r2SCAN gives Ni replacing Al in cubic Al3As4In [P-43m, #215] (alloy with ordered site occupancies) a Bader charge of the Ni atom in charge state 0 of 0.41 e, a Bader charge of the Ni atom in charge state -1 of 0.42 e and a Bader charge of the Ni atom in charge state -2 of 0.23 e.